First-principles data

Calculations on the (110) surface of Cr1 O4 Pd1 (No. 109) (6.7 Å thick) with r2SCAN+rVV10 yield an ionization potential (IP) of 6.56 eV.
With PBEsol, we obtain for the (100) surface of As4 Hg2 Si1 Sn1 (No. 82) (15.0 Å thick) an ionization potential (IP) of 4.72 eV.
With TASK, we obtain for the (0001) surface of Ge1 Si5 (No. 155) (H-capped slab of thickness 12.7 Å) an ionization potential (IP) of 4.58 eV.
With HSEsol, we obtain for a sheet of Al3B5N5P3 (Cm) (1 layer) (remark: doubtful) an ionization potential (IP) of 5.33 eV.
Calculations on the (010) surface of Al1 Ga3 Se1 Te5 (No. 8) (6.2 Å thick) with HISS yield an ionization potential (IP) of 6.03 eV.
With HSE06, we obtain for the (010) surface of Cd2 Hg3 S3 Se2 (No. 44) (6.3 Å thick) an ionization potential (IP) of 5.89 eV.
Calculations on a 2D sheet of C1 Si1 with PBEsol yield an ionization potential (IP) of 5.11 eV.
With LDA, we obtain for the (100) surface of Al1 Ga1 P2 (No. 12) (6.4 Å thick) an ionization potential (IP) of 5.79 eV.
With PBEsol, we obtain for the (010) surface of Hg3 S2 Se1 (No. 36) (7.3 Å thick) an ionization potential (IP) of 5.48 eV.
With r2SCAN, we obtain for a sheet of W3Mo2S10 an ionization potential (IP) of 5.99 eV.
Calculations on the (111) surface of Br6 K2 V1 (No. 225) (17.6 Å thick) with HSE06 yield an ionization potential (IP) of 6.80 eV.
Calculations on the (001) surface of rock-salt NaCl (Fm-3m) (11.2 Å film) with PBEsol yield an ionization potential (IP) of 6.72 eV. Experiment gives NaCl (Fm-3m) an ionisation energy of 9 eV.
With MS-B86bl, we obtain for a 2D sheet of Ga1 In1 Te2 (No. 164) (2-layer slab) an ionization potential (IP) of 4.98 eV.
Calculations on the (110) surface of Au1 Ba2 P1 (No. 225) (8.3 Å thick) with PBEsol yield an ionization potential (IP) of 3.00 eV.
Calculations on a sheet of As2O3 with PBEsol yield an ionization potential (IP) of 6.13 eV.
With TASK, we obtain for the (110) surface of Li1 O1 (No. 62) (7.9 Å thick) an ionization potential (IP) of 4.49 eV.
With MS0, we obtain for a (11-20) slab of Ac1 Na1 Te2 (≈9-Å-thick layer, film plane {110} in the underlying cubic frame) an ionization potential (IP) of 4.62 eV.
Calculations on the (11-20) surface of Ge5SSe3Te (R3m) (7.9 Å film) with PBEsol yield an ionization potential (IP) of 4.79 eV.
Calculations on the (11-20) surface of Lu1 Na1 Se2 (No. 166) (6.0 Å thick) with LDA yield an ionization potential (IP) of 4.75 eV.
Calculations on the (001) surface of N3 Sc2 Y1 (No. 129) (13.8 Å thick) with vdW-DF-cx yield an ionization potential (IP) of 2.86 eV.
With r2SCAN, we obtain for the (100) surface of Ag1 Cd1 Cs1 Te2 (No. 119) (9.1 Å thick) an ionization potential (IP) of 4.43 eV.
With optPBE-vdW, we obtain for the (100) surface of Al3 Ga1 In1 P5 (No. 44) (3.9 Å thick) an ionization potential (IP) of 5.75 eV.
With HSE06, we obtain for the (100) surface of RaPo3 (P4/mbm) (8.2 Å film) an ionization potential (IP) of 5.30 eV.
With PBEsol, we obtain for a sheet of SrCdAsI (R-3m) (1 layer) an ionization potential (IP) of 5.46 eV.